Computed values

* WC-type NbN, biaxial ε$_∥$ = -2.4%, (10-10) plane: PET-OMat-S (machine-learned potential) strain energy E$_s$ 29.80 meV per atom, average in-plane stress (tensile positive) -18.75 GPa
* Ti$_4$Nb$_3$Al$_9$ (No. 123), biaxial ε$_∥$ = -2%, (001) plane: revTPSS (remark: doubtful) strain energy E$_s$ 10.23 meV per atom
* BiSbSeTe$_2$ (No. 160), +3.6% biaxial strain in (0001), no Poisson relaxation: PBE+D3(BJ) strain energy E$_s$ 23.37 meV per atom, average in-plane stress (tensile positive) 3.135 GPa
* MgCd$_4$Se$_2$Te$_3$ (No. 119), uniaxial [110] strain of +0.75%: PET-OMAD-S (machine-learned potential) strain energy E$_s$ 0.148 meV per atom, uniaxial tensile stress (negative in compression) 0.198 GPa
* SiO2 (P1), -0.5% biaxial strain in the (001) plane: GGA-PBEsol strain energy E$_s$ 0.307 meV per atom, average in-plane stress (tensile positive) -0.413 GPa
* GaAl$_6$As$_7$ (No. 160), sheared by +3.38% between the [0001] and [1-100] axes: PET-MAD-S 1.6 (machine-learned potential) strain energy E$_s$ 2.862 meV per atom, shear stress τ 1.205 GPa
* ordered Sn$_{0.5}$Ge$_{0.25}$Si$_{0.25}$ (No. 115), uniaxial [110] strain of +0.5%: GGA-PBE strain energy E$_s$ 0.102 meV per atom, uniaxial tensile stress (negative in compression) 0.291 GPa
* Ti$_2$CoNi$_3$Si$_6$ (No. 38), uniaxial [001] strain of +1%: MACE-MPA-0 (machine-learned potential) (remark: doubtful: it relaxed to a cell whose proportions differ from the given one's by over 8%) strain energy E$_s$ 0.529 meV per atom, uniaxial tensile stress (negative in compression) 1.272 GPa